DFT results

KSrF3 in R3c | DD-r²SCANH with spin-orbit coupling | bandgap difference (lowest direct − fundamental, DD-r2SCANH): 0.03 eV
K2HgTe2 in I4/mmm | DD-r²SCANH with spin-orbit coupling | bandgap difference (lowest direct − fundamental, DD-r2SCANH): 0.28 eV
β-zinc molybdate | DD-r²SCANH with spin-orbit coupling | bandgap difference (lowest direct − fundamental, DD-r2SCANH): 0.02 eV
Ba2SrNbO5(OH) in P1 | DD-r²SCANH with spin-orbit coupling | bandgap difference (lowest direct − fundamental, DD-r2SCANH): 0.00 eV